Q: What does rSCAN give for tetragonal Na2LiTaS4 (sodium lithium tantalum sulfide) (P-42m) (remark: doubtful: it includes the strain energy of another functional's geometry)?
A: The enthalpy of formation is -1.33 eV atom⁻¹.

Q: What does DFT (PBEsol) give for Al2CS (P-4m2)?
A: The enthalpy of formation is -0.53 eV atom⁻¹.

Q: What does DFT (PBEsol) give for monoclinic K3Cs5S2Se2 (Cm)?
A: The Hill shear modulus is 5.89 GPa, the Hill-averaged Young's modulus is 15.69 GPa, the highest Γ-point phonon frequency of the simulation cell is 172.8 cm^-1, the alloy formation enthalpy from the R-3m parent compounds Cs4SSe and K4SSe is 23.83 meV per atom, the Hill-averaged Poisson ratio is 0.333 and the longitudinal wave velocity of the polycrystalline aggregate is 2.652 km s⁻¹.

Q: What does LAK give for hexagonal intermetallic Zr3AuGa5 (P-62m)?
A: The density of states within about 0.2 eV of the Fermi energy is 0.743 states/eV per atom.